crystal & system & theory & remark & stretching force constant between K and As (the nearest As among the neighbors of K and of its starting site) [eV/Å²] & stretching force constant between K and As (the 2nd to 4th nearest As among the neighbors of K and of its starting site) [eV/Å²] \\
\hline
zinc-blende GaAs & K-on-Ga substitution, charge state -2, K relaxed off-center & PBEsol & from a small supercell, whose images affect the defect strongly; rough, as an atom is too loosely held to be harmonic & 4.1 & 3.4 \\